Calculated properties

| compound | symmetry | system | theory | remark | result |
|---|---|---|---|---|---|
| CF2 on an aminated monoclinic HfO2(001) slab with 3.8 bridging NH2 and 3.8 bridging OH per nm² | - | adsorbed without dissociation, 0.95/nm² | HSE06-D3//r2SCAN+rVV10 | not checked against measurements; the surface is metastable, as it has a lower form; at best metastable, as a reacted form is lower in r2SCAN+rVV10; a bond of the surface opens | adsorption energy (negative if bound) -1.47 eV |
| decomposition of surface-bound CHCHCHC(CH)CHC to surface-bound CCHCHC(CH)CHC and hydrogen adatom on Ru(0001) | - | - | optB88-vdW//rev-vdW-DF2 | not checked against measurements | reaction energy (each species adsorbed separately) -0.31 eV |
| amorphous ternary oxide containing indium and gallium in a mole ratio of 1 to 1 | - | 13 O atoms (those within 4 Å of the defect) at an O vacancy (charge +2; the missing O was bonded to 1 In and 2 Ga; nearest metals Ga at 1.7 Å, Ga at 1.8 Å, In at 2.1 Å, Ga at 3.0 Å and Ga at 3.2 Å) | r²SCAN | not checked against measurements; a learned potential made the glass; without the cell's charged background, about 0.2 eV higher per unit of positive charge | mean initial-state O 1s binding-energy shift (relative to the same atoms without the defect) -0.09 eV |
| dried amorphous SiO2 substrate with exposed, strained silicon sites and 1.4 × 10¹⁴ free OH groups per cm² | - | Cl atom (bonded to Mo; Cl-Mo 2.30 Å; one of 2 alike) of intact adsorbed MoOCl4, surface coverage 0.69 nm⁻² | r2SCAN ΔSCF on r2SCAN+rVV10 geometries | its lab check passed, but had no case like this; one small patch, and a learned potential made the glass; the surface is metastable, as it has a lower form; at best metastable, as a reacted form is lower; less sure, as electrons probably drifted into a level that the hole pulls down | core-level Cl 2p3/2 binding energy (from the vacuum level of the adsorbate-free surface, calibrated to one measured line) 205.46 eV |
| a-InGaZnO4 (cooling rate 270 K/ps) | - | In atom (bonded to 5 O; 2.72 Å from the defect) at interstitial H (charge -1; as H on metal; nearest metals Zn at 1.6 Å, Zn at 1.8 Å, In at 2.7 Å, Zn at 3.2 Å and Zn at 3.6 Å) | r²SCAN | not checked against measurements; a learned potential made the glass; the structure isn't a minimum in HSE06; usually not the lowest form at this charge; without the cell's charged background, about 0.2 eV higher per unit of positive charge; with the core hole its sign may differ | initial-state In 1s binding-energy shift (relative to its element's mean in the defect-free film) -0.15 eV; initial-state In 1s binding-energy shift (relative to the same atom without the defect) -0.21 eV |
| pristine molybdenum (110) substrate | - | F atom (in F4Mo; bonded to Mo) of reacted MoF6 (split into F4Mo (on Mo) and 2 × F (on Mo)), surface coverage 0.89 nm⁻² | RPBE ΔSCF on r2SCAN+rVV10 geometries | its lab check passed, but had no case like this; other products may be lower | core-level F 1s binding energy (from the Fermi level, calibrated to one measured line) 683.86 eV |
| TiCpCl2 adsorbed on Si-terminated C54-TiSi2(111) | - | - | optB88-vdW//rev-vdW-DF2 | the same calculation in rev-vdW-DF2 missed its lab check | formation energy (against Ti(s), CH4(g), HCl(g) and H2(g)) 1.04 eV |
| interstitial H near the interface of pseudomorphic Si0.75Ge0.25 on Si(001) | - | 4.1 Å into the Si0.75Ge0.25 from interface 1, bonded to 1 Ge + 1 Si at charge +1, bonded to 1 Si at charge -1 | HISS | one site in one model; the same calculation in HSE06 missed its lab check | effective correlation energy U (charge 0) -0.38 eV |
| gaseous B(NH2)3 | - | name: triaminoborane | ωB97M-V without VV10//ωB97X-D3(BJ) | - | dipole moment 0.01 D |
| MoSi2 | I4/mmm, tetragonal | Mn dopant on a Mo site | RPBE + defect scattering theory | not checked against measurements; only the initial slope, as a whole at.% may add far less; it's magnetic in only some functionals | residual resistivity in the dilute limit (averaged over directions) 33.5 μΩ cm per at.% |
| gaseous CoH⁺ | - | quartet, cation of: cobalt monohydride | ωB97X-D3(BJ) | - | Co-H distance 1.519 Å |
| 4H-SiC | P63mc, hexagonal | Os dopant on a Si site, quasi-cubic (k) Si site, total magnetic moment 1 μB for q = +1 and 0 μB for q = 0, metastable configuration for q = 0 | HISS | - | mass-weighted displacement ΔQ between the charge states (+1/0) 0.55 amu^½ Å; largest displacement of an atom between the charge states (+1/0) 0.04 Å |
| stepped Si(001)-(2×1) with nonrebonded SB steps, H-terminated except at the reaction site | - | reaction SiHCl3(g) → SiHCl2* + Cl* (dissociative adsorption) at two neighbouring atoms of a step's edge (bare Si and bare Si), A = 4.73 nm² per surface cell | r2SCAN+rVV10 | - | Si-Si distance at the transition state (a bond that the reaction forms) 2.46 Å; Cl-Si distance at the transition state (a bond that the reaction forms) 3.60 Å; Si-Cl distance at the transition state (a bond that the reaction breaks) 2.19 Å; lower bound on the transition state's imaginary frequency 19 cm-1 |
| amorphous-phase Al2SiO5 | - | reaction Al-O + H2O → Al-OH + H-O of one molecule with one Al-O bond, for one 1.92 Å Al–O bond chosen for its low-energy transition state, attacked Al coordinated by 5 O, leaving O by 3 Al, Al–O–Al angles 124° and 127° to that bond | r2SCAN+rVV10 | not checked against measurements; a learned potential made the glass; the search is unsure in glasses with a metal | energy of the molecule beside the bond before it reacts (relative to the free gas and the empty glass) -1.74 eV |
| octafluorocyclobutane adsorbed on bare θ-TaN(0001), ending in Ta | - | adsorbed without dissociation, 1.12/nm² | r2SCAN+rVV10 | the surface is metastable, as it has a lower form; at best metastable, as a reacted form is lower in r2SCAN+rVV10 | net Bader charge on the adsorbate -0.10 e; work function change on adsorption -0.25 eV |
| borophosphosilicate glass with three B and two P to 14 Si (modelled as Si28B6P4O75) | - | reaction Si-O + H2 → Si-H + H-O of one molecule with one Si-O bond, at one 1.6 Å bond picked for a low transition state, with the attacked Si bonded to 4 O, and the leaving O to 2 Si at an angle of 149° to the bond | PBE0-D3(BJ) on r2SCAN+rVV10 geometries | the glass is a bond-switching model | calculated gap of the cell at Γ (before the molecule comes) 7.63 eV; calculated gap of the cell at Γ (with the molecule beside it, before it reacts) 7.67 eV; calculated gap of the cell at Γ (in the product) 7.63 eV |
| Ag-substituted RuAl(100) (Al-terminated, one Al → Ag, site depth 2.8 Å) | - | - | RPBE on rescaled rev-vdW-DF2 geometries | the same calculation in rev-vdW-DF2 missed its lab check on pure metals | substitution energy (Ag taken from solid Ag, Al returned to solid Al) 3.12 eV; segregation energy (from the like site 5.8 Å deep, negative if this site is favored) -0.32 eV |
| production of SH⁻ plus Sb(SH) by dissociative attachment of a free electron to vapor-phase Sb(SH)2 | - | - | r2SCAN-D4//ωB97X-D3(BJ) | not checked against measurements | thermochemical threshold energy at 0 K 0.24 eV |
| cyclo[C(CF3)CHC(CF3)OSiO](ads) on Rh(211) | - | - | optB88-vdW//rev-vdW-DF2 | the same calculation in rev-vdW-DF2 missed its lab check | formation energy (against HF(g), CH4(g), H2O(g), SiH4(g) and H2(g)) 4.96 eV |
| the gas-phase dissociation ZrF(NMe2) → ZrF + NMe2 | - | - | B2GP-PLYP-D3(BJ)//ωB97X-D3(BJ) | not checked against measurements; a ground state's spin is unsure; spin-contaminated | bond dissociation energy at 0 K 3.91 eV |
| Cu_1 on W(211) | - | - | PBEsol | - | distance to the nearest W atom (at the easiest hop's saddle) 2.50 Å; height above the clean surface's outermost atom (at the easiest hop's saddle) 1.28 Å; Bader charge (at the easiest hop's saddle) -0.20 e; magnitude of its Hirshfeld spin moment (at the easiest hop's saddle) 0.00 μB |
| monoclinic ZrO2 | P21/c, monoclinic | Pt dopant on a Zr site | r2SCAN with HSE06 band edges | spin-orbit coupling matters here, and is left out; less sure for a partly filled d or f shell; the carriers may be the host's own; a charge may not be stable; the host's gap may be too narrow | transition level above valence band (+2/+1) 0.40 eV; transition level below conduction band (+2/+1) 4.81 eV |
| cubic BN | - | Cl dopant on a N site, charge state +1, 1 unpaired electron | r²SCAN | - | displacement of Cl from the lattice site 0.01 Å |
| beta-Si3N4 | P63/m, hexagonal | Br interstitial, in the energetically most favorable arrangement on its migration route | PBEsol | not checked against measurements | lowest principal value of the elastic dipole (positive if it expands the crystal) (charge +1, Fermi level at the valence band top) 3.0 eV; middle principal value of the elastic dipole (positive if it expands the crystal) (charge +1, Fermi level at the valence band top) 8.9 eV; highest principal value of the elastic dipole (positive if it expands the crystal) (charge +1, Fermi level at the valence band top) 16.9 eV |
| gas-phase abstraction Si(CH3)3(N(CH3)2) + CH3 → Si(CH3)3(N(CH2)(CH3)) + CH4 | - | - | PW6B95-D3(BJ)//ωB97X-D3(BJ) | - | reaction enthalpy at 298 K -67.6 kJ/mol |
| amorphous indium gallium zinc oxide (In:Ga:Zn = 1:3:2 in atomic ratio) with interstitial hydrogen | - | q = -1, H–In = 1.80 Å, H–Zn = 1.98 Å, nearest O at 2.50 Å from H | r²SCAN | a learned potential made the glass; this method's wavenumbers just missed their lab check | highest harmonic wavenumber of H 1616 cm-1; Bader charge of H -0.44 e |
| hydroxylated α-Al2O3(0001) slab carrying 15.3 bridging OH groups per square nanometer of surface | - | Cl atom (in Cl3MoO; bonded to Mo; accepting an H bond from O; one of 3 alike) of the adsorbed product of the step O-H* + MoOCl4 → O-MoOCl3* + HCl, surface coverage 0.73 nm⁻² | r2SCAN on r2SCAN+rVV10 geometries | the product may have lower forms | Bader charge of Cl (ground state) -0.54 e; Bader charge of Cl (with the core hole, counting its charge) 0.07 e; adsorbate's gain of Bader electrons with the core hole (which overstates the charge transfer) 0.24; range of the initial-state Cl 2p3/2 shifts over the like atoms (highest less lowest) 0.39 eV |
| H-terminated Si0.5Ge0.5(100)-(2×1) (one H per dimer atom) | - | Hf atom (in C4H12HfO4; bonded to 4 O, and to Ge of the surface) of reacted Hf(OMe)4 (inserted into a surface Ge-Si bond), surface coverage 0.82 nm⁻² | HSE06 ΔSCF on r2SCAN+rVV10 geometries | not checked against measurements; one random arrangement of the alloy; other products may be lower; less sure for a transition metal in a compound | core-level Hf 4f7/2 binding-energy shift (relative to Hf bonded to 4 O in gaseous Hf(OMe)4) -0.78 eV |
| Sc2Ir5SiB2 | P4/mbm | r2SCAN structure | HSE06 | - | product ρλ of resistivity and mean free path (constant mean free path, along a) 69.9 ×10⁻¹⁶ Ω m²; product ρλ of resistivity and mean free path (constant mean free path, along c) 10.0 ×10⁻¹⁶ Ω m²; product ρλ of resistivity and mean free path (constant mean free path, from the conductivity's mean over directions) 23.4 ×10⁻¹⁶ Ω m² |
| aqueous oxidation of the Si-Si bond of Si(OH)3-SiH3 (a cluster model of silicon) by H2O2 with F⁻ | - | extra explicit H2O: 3, etchant: 1 M and preassociated, oxidation: multistep | ωB97M-V/SMD//B3LYP-D4 | this method missed its lab check | gas-phase electronic part of the Gibbs energy barrier at 25 °C -28.2 kJ/mol; continuum solvation part of the Gibbs energy barrier at 25 °C 53.9 kJ/mol; zero-point part of the Gibbs energy barrier at 25 °C 0.6 kJ/mol; thermal enthalpy part of the Gibbs energy barrier at 25 °C -0.3 kJ/mol; entropic (-TΔS) part of the Gibbs energy barrier at 25 °C 52.2 kJ/mol |
| perovskite SrTiO3 with 1 Ba for Sr in 4 formula units | - | (001) film clamped to the lattice of SrVO3, space group Cmm2, pseudocubic axes a ≤ b | r2SCAN+rVV10 | not checked against measurements; for one orientation of the dopants; omits the quantum motion that keeps real SrTiO3 non-polar; includes local shifts around the defects | mean polar displacement of Ti along a 0.000 Å; mean polar displacement of Ti along b 0.000 Å; mean polar displacement of Ti along c 0.174 Å |
| HfI4 on TiN(111) with surface NH groups at full coverage in the next nitrogen lattice positions | - | adsorbed without dissociation, 1.08/nm² | r2SCAN+rVV10 | an idealized termination | net Bader charge on the adsorbate 0.06 e; work function change on adsorption 3.42 eV |